Computed values

When WSe₃ (space group Pm3̄m) is calculated with PW91 (remark: doubtful: it includes the strain energy of another functional's geometry), the ΔE (vs. P4/ncc phase) is 321.1 meV atom⁻¹.

When tetragonal WO₃ (space group P4/nmm) is calculated with PBE (remark: doubtful: it includes the strain energy of another functional's geometry), the ΔE (vs. P4/ncc phase) is -0.560 meV atom⁻¹.